Computed values

Within r2SCAN, AlBe₂ in #194 is found to have an ω_ln of 37.1 meV, an intrinsic London penetration depth calculated with r²SCAN of 38 nm, a ξ_clean (r²SCAN) of 95 nm, a superconducting gap variation over the Fermi surface (r2SCAN) of 22 % and a λ_ep⟨(ħω)²⟩ with the r²SCAN functional of 1251 meV².

IrRhCo₄ in #123 was studied in r2SCAN, where its bulk elastic modulus equals 228 GPa.

Within r2SCAN with spin-orbit coupling, Al₂AgSbTe₂ in #119 is found to have an electronic band gap E_g at the r²SCAN+SOC level of 0.87 eV.

Within HSE06, Ca₃GeN₃ in #148 is found to have a calculated minimum direct band gap of 1.66 eV.

Rh₂ZnTe₄ in #227 was studied in Meep, on r2SCAN+rVV10 with the gap of HSE06, where its ER of the wire-grid polarizer (WGP) at 365 nm equals 28.9 dB and its WGP transmittance at 365 nm equals 65 %.

Within r2SCAN, Zn₃Ir₃TiHf₂ in #63 is found to have a magnetization M of 0.0 μB/atom.

Within r2SCAN, SnAl₆Ga₃LiAs₁₀ in #160 is found to have a mass per unit volume of 4.22 g/cc, an E_compound − E_competing phases of 11 meV atom⁻¹ and an E_coh per atom of 3.57 eV per atom.

Within r2SCAN, MgCaBaTe₃ in #62 is found to have a heat of formation of -1.7 eV per atom.

IrRe₆B₃ in #186 was studied in r2SCAN, where its volume equals 12 A^3/atom.

Within Boltzmann equation in r2SCAN+rVV10, Sn₅BaS₆ in #31 (temperature: 300) is found to have a ⟨Γ/ω⟩ (phonon BTE, r2SCAN, 300 K) of 14.52 %.

Ga₂InAgAs₂S₂ in #26 was studied in HSE06, where its calculated minimum direct band gap equals 1.19 eV, its calculated band gap with SOC equals 1.14 eV, its mass per unit volume equals 5.02 g/cc and its E_compound − E_competing phases equals 21 meV atom⁻¹.

Within r2SCAN+U, with independent particles, NiPt3O4 in Cmmm is found to have a k (film, λ = 365 nm) of 1.21 and a real part of the film's complex refractive index at 365 nm of 2.93.

Within r2SCAN+U, LiMgCrP₂O₈ in #8 is found to have a volume of 10 A^3/atom.

the (211) Ni₂Tl₂O₇ surface in #227 (no spin) was studied in r2SCAN+U, where its γ_surf equals 1.3 J m⁻².

Within Boltzmann equation in PET-MAD, on a structure that the potential relaxed and DFT didn't, ZnHgGeTe₄ in #82 (temperature: 300) is found to have a proportion of lattice thermal conductivity due to interband phonon tunnelling at 300 K (Boltzmann transport, machine-learned interatomic potential) of 2.58 %, a Γ_4ph/Γ_total of heat-carrying modes (300 K, BTE, ML potential) of 15.3 %, a thermal-conductivity-weighted median phonon mean free path at 300 K from the BTE with a machine-learning interatomic potential of 85.7 nm, a lattice thermal conductivity along the a axis at 300 K from the Boltzmann transport equation with a machine learning interatomic potential of 1.60 W m⁻¹ K⁻¹, a phononic thermal conductivity κ_ph parallel to the crystallographic b axis at 300 K from the BTE with a machine learning potential (MLP) of 1.60 W m⁻¹ K⁻¹ and a lattice thermal conductivity along the c axis at 300 K (BTE, MLIP) of 1.78 W m⁻¹ K⁻¹.

Within Boltzmann equation in PET-MAD, on a structure that the potential relaxed and DFT didn't, MoZn₃N₄ in #215 (temperature: 300) is found to have a proportion of lattice thermal conductivity due to interband phonon tunnelling at 300 K (Boltzmann transport, machine-learned interatomic potential) of 1.00 %, a Γ_4ph/Γ_total of heat-carrying modes (300 K, BTE, ML potential) of 8.0 %, a thermal-conductivity-weighted median phonon mean free path at 300 K from the BTE with a machine-learning interatomic potential of 213.7 nm, a lattice thermal conductivity along the a axis at 300 K from the Boltzmann transport equation with a machine learning interatomic potential of 45.01 W m⁻¹ K⁻¹, a phononic thermal conductivity κ_ph parallel to the crystallographic b axis at 300 K from the BTE with a machine learning potential (MLP) of 45.01 W m⁻¹ K⁻¹ and a lattice thermal conductivity along the c axis at 300 K (BTE, MLIP) of 45.01 W m⁻¹ K⁻¹.

Within r2SCAN+rVV10, Bi₂Sr₃O in #63 is found to have a mass per unit volume of 6.31 g/cc, an E_compound − E_competing phases of 40 meV atom⁻¹, an E_coh per atom of 3.95 eV per atom and an electronic DOS g(E_F) of 0.15 per eV per atom.

Within r2SCAN, La₂CaBaO₂F₆ in #99 is found to have a Debye sound velocity of 3.11 km/s, a maximum speed of sound in any direction of 5.70 km/s, a minimum acoustic velocity v_min over all propagation directions of 2.45 km/s, an acoustic impedance Z (polycrystal) of 27.2 MRayl and a minimum lattice thermal conductivity at 300 K (Cahill model) of 0.85 W m⁻¹ K⁻¹.

the (130) MnCaO₃ surface in #63 was studied in r2SCAN+U, where its γ_surf equals 1.0 J m⁻².

Al₄CaAs₄ in #164 was studied in r2SCAN, where its calculated minimum direct band gap equals 1.42 eV.

DyTaON2 in Pna21 was studied in r2SCAN, where its volume equals 12 A^3/atom.

HfMg₂B₆ in #191 was studied in r2SCAN, where its unscreened plasma frequency ω_p from the r²SCAN functional equals 4.89 eV, its ρ(300 K) for 8 nm × 8 nm wire from r2SCAN equals 17.8 μΩ·cm, its ρ_ph(77 K) from Ziman's formula with r2SCAN equals 0.23 μΩ·cm, its electron transport lifetime τ_tr at 300 K (Drude model, r2SCAN) equals 19.6 fs, its phonon-limited (1/ρ)(dρ/dT) at T = 300 K equals 0.612 % per K and its resistivity anisotropy ρ_max/ρ_min (r2SCAN) equals 5.19.

HgGeS in #31 was studied in r2SCAN+rVV10, where its calculated band gap equals 0.0 eV.

ZnNiGe in #216 was studied in r2SCAN, where its volume equals 15 A^3/atom.